Calculations on ordered Ge₀.₁₂₅Si₀.₈₇₅ (R3) (+1.6% (0001) biaxial strain) with r2SCAN yield a strain energy of 5.861 meV atom⁻¹ and an average in-plane normal stress (+ tensile, − compressive) of 3.079 GPa.
Calculations on Na2Si2O5 (P4/mmm) (+1% biaxial strain in the (100) plane, other dimensions held) with MACE-MPA-0+D3(BJ) (machine-learned potential) yield a strain energy of 1.743 meV atom⁻¹ and an average in-plane normal stress (+ tensile, − compressive) of 2.831 GPa.
With MACE-MPA-0 (machine-learned potential), we obtain for Ni₃Zn₃Sn₂ intermetallic (Pmm2) (uniaxially strained by +1% along [001]) a strain energy of 0.220 meV atom⁻¹ and an applied uniaxial stress (σ > 0 for tension) of 0.451 GPa.
Calculations on GaIn₃P₃Sb (Pmm2) (+3.38% [001]/[100] shear strain) with PET-OMat-S (machine-learned potential) yield a strain energy of 3.556 meV atom⁻¹ and a τ of 1.256 GPa.
With PET-OMat-S+D3(BJ) (machine-learned potential), we obtain for quartz (silica) (P3₂21) (-1% (0001) biaxial strain) a strain energy of 0.723 meV atom⁻¹ and an average in-plane normal stress (+ tensile, − compressive) of -0.938 GPa.
With PBEsol, we obtain for ordered Sc₀.₇₅Al₀.₂₅N (P2₁/m) (-1.2% (001) biaxial strain) a strain energy of 5.205 meV atom⁻¹ and an average in-plane normal stress (+ tensile, − compressive) of -6.496 GPa.
With PBE, we obtain for a 2D form of tin disulfide (uniaxial strain of +0.8% parallel to the shortest primitive vector) a strain energy of 0.388 meV atom⁻¹ and a uniaxial stress (tension positive) of 0.499 N/m.
With LDA, we obtain for ordered Mg₀.₂₅Cd₀.₇₅Te (P3m1) (uniaxially strained by +2% along [11-20]) a strain energy of 1.532 meV atom⁻¹ and an applied uniaxial stress (σ > 0 for tension) of 0.769 GPa.
Calculations on ordered InSb₀.₂₅As₀.₇₅ (P-43m) (+2% (001) biaxial strain) with GFN1-xTB (tight binding) yield a strain energy of 2.343 meV atom⁻¹ and an average in-plane normal stress (+ tensile, − compressive) of 0.648 GPa.
With PBE, we obtain for ZnCdBi₄O₁₂ (zinc cadmium bismuth oxide) (Pm) (-0.8% (100) biaxial strain) a strain energy of 1.022 meV atom⁻¹ and an average in-plane normal stress (+ tensile, − compressive) of -1.263 GPa.
With Stillinger-Weber (force field), we obtain for Cd2ZnS2Se (Imm2) (+2% uniaxial strain along [100]) a strain energy of 3.001 meV atom⁻¹ and an applied uniaxial stress (σ > 0 for tension) of 1.988 GPa.
With SevenNet-l3i5 (machine-learned potential), we obtain for low clinoenstatite magnesium metasilicate (+1.6% (010) biaxial strain, out-of-plane dimension fixed) a strain energy of 4.017 meV atom⁻¹ and an average in-plane normal stress (+ tensile, − compressive) of 3.521 GPa.
Calculations on ZrS2 (P21/c) (+1.2% biaxial strain in the (001) plane) with MACE-MPA-0+D3(BJ) (machine-learned potential) yield a strain energy of 2.697 meV atom⁻¹ and an average in-plane normal stress (+ tensile, − compressive) of 1.835 GPa.
With PET-OMat-S (machine-learned potential), we obtain for rutile germanium dioxide (P4₂/mnm) (+1.5% (001) biaxial strain) a strain energy of 3.869 meV atom⁻¹ and an average in-plane normal stress (+ tensile, − compressive) of 4.017 GPa.
With LDA, we obtain for ordered VS₀.₅Se₁.₅ (P3m1) (-1% (0001) biaxial strain) (remark: doubtful) a strain energy of 2.875 meV atom⁻¹ and an average in-plane normal stress (+ tensile, − compressive) of -1.987 GPa.
Calculations on CoPd₂Ni₃ intermetallic (Amm2) (-3.6% (001) biaxial strain, out-of-plane dimension fixed) with PET-OMat-S (machine-learned potential) yield a strain energy of 43.41 meV atom⁻¹ and an average in-plane normal stress (+ tensile, − compressive) of -17.00 GPa.